Computed values

formula  symmetry  method  bulk elastic modulus [GPa]
CdZnGe2O6  R3  PBEsol  156